formula & space group & functional & remark & formation energy [eV per atom] \\
\hline
FeNiB$_2$ & Pmc2$_1$ & PET-OMat-S (machine-learned potential) & - & -0.30 \\
Si2GeSn & Cm & DFT-PBEsol & - & 0.10 \\
Fe$_2$CoPd & P4/mmm & SevenNet-l3i5 (machine-learned potential) & doubtful: it relaxed to a cell whose proportions differ from the given one's by over 8% & -0.11 \\
enargite-type Cu$_3$PS$_4$ & - & DFT-PBE & - & -0.28 \\
Ba$_2$MgInSiGe & Cm & revPBE+D3(BJ) & doubtful: it includes the strain energy of another functional's geometry & -0.38 \\
Sr$_2$Pb$_2$ZrSnTi$_2$O$_{12}$ & I4mm & WC & doubtful: it includes the strain energy of another functional's geometry & -2.61 \\
LaSbO$_4$ & Pbcn & MACE-MPA-0+D3(BJ) (machine-learned potential) & - & -2.64 \\
In2AlGaS6 & R3 & SCAN & doubtful: it includes the strain energy of another functional's geometry & -0.79 \\